| compound | space group | system | theory | result | experiment |
|---|---|---|---|---|---|
| Co2O3 | Immm | no spin | r2SCAN+U | computed min. direct gap 0.74 eV | - |
| FeF5 | Cmcm | - | r2SCAN+U | computed min. direct gap 1.49 eV | - |
| B2Cr2O5 | Cmmm, No. 65 | - | r2SCAN+U | computed min. direct gap 2.80 eV | - |
| HgPdS2 | C2/m | - | HSE06 | computed min. direct gap 2.37 eV | - |
| BrCl2CsHg | I4/mcm, No. 140 | - | HSE06 | computed min. direct gap 1.19 eV | - |
| aluminum sulfide | P3m1, No. 156 | - | r²SCAN | computed min. direct gap 2.84 eV | Al2S3 (P61): band gap 4.1 eV |
| orthorhombic sodium perchlorate | - | - | PBE0 | computed min. direct gap 8.90 eV; theoretical density 2.44 g/cc; energy relative to the most stable decomposition products 100 meV per atom | density 2.5 g/cm³ (orthorhombic, single crystal) |
| Ba3NP | Pm-3m, No. 221 | - | HSE06 | computed min. direct gap 0.68 eV | - |